Computed values

Task: estimate the DFT-r2SCAN result for the (110) surface of CrMn2Co (space group P4/mmm) (4.0 Å film) (remark: doubtful).
Answer: N(E) within ~0.2 eV of EF 0.753 states/eV per atom, spin polarisation near the Fermi level -41.56 % and highest spin moment of any atom 3.309 μB

Task: estimate the rSCAN result for a neutral Ge interstitial in SnGe (space group R3m) (32-atom cell).
Answer: N(E) within ~0.4 eV of EF 0.136 states/eV per atom

Task: estimate the Stillinger-Weber (force field) result for rhombohedral ordered Cd₀.₈Zn₀.₂Se₀.₄Te₀.₆ (space group R3m) (remark: without LO-TO splitting).
Answer: highest optical phonon frequency at Γ 289 1/cm

Task: estimate the WC result for the (110) surface of MnFeAl2 (space group Fm-3m) (8.2 Å film) (remark: doubtful: it includes the strain energy of another functional's geometry).
Answer: surface energy 1.94 J/m²